DFT results

* La3OsSi2 (space group Pnma): r²SCAN net spin moment 0.00 μ_B/atom
* rock-salt LaSb (space group Fm-3m): the RPA on the bulk modulus (on r²SCAN's orbitals) random phase approximation (RPA) bulk modulus B 60 GPa; vs lab value: bulk modulus 71.5 GPa
* Nd₂SiP (space group Cmcm): Meep, on r²SCAN+rVV10 wire grid polarizer contrast ratio at 193 nm 21.2 dB, optical transmission through the wire-grid polarizer (WGP) at 193 nm 30 %
* LaAgTe₂ (space group P2₁/c): r²SCAN with the gap of HSE06, with independent particles max. principal RI (λ = 1310 nm) 3.35